Computed values

[HSE06] La2SiO5 (lanthanum monosilicate) (No. 15): calculated direct band gap = 6.28 eV, calculated Eg (with SOC) = 6.28 eV [measured: La2SiO5 (P21/c): optical gap = 4.94 eV (undoped, indirect-allowed Tauc plot, diffuse reflectance)]
[r2SCAN] Sc2Cu4Ga3Al (No. 115): dNN(Cu–Ga) = 2.31 Å, dNN(Cu–Al) = 2.43 Å, dNN(Sc–Cu) = 2.96 Å
[r2SCAN] NbW2Cr (No. 216): bare Drude plasma energy = 6.45 eV, lowest-energy plasmon = 15.77 eV, solar absorptivity of the opaque material = 36 %, visible light transmission (VLT) through a 10 nm film = 16 %, average imaginary part of the interband relative permittivity (800–2500 nm) = 40
[r²SCAN+rVV10] Ca2Sn2Bi3 (No. 12): N(EF) including spin-orbit coupling = 0.27 per eV per atom